Calculated properties

DFT (r2SCAN) run on HfTi2VCN3 (P4/mmm) finished: largest local moment = 0.90 μ_B, μ_0M = 0.00 T, Fermi-level spin polarization magnitude = 0.00 %, energy advantage of parallel spin alignment over the best alternative arrangement = -36 meV per magnetic atom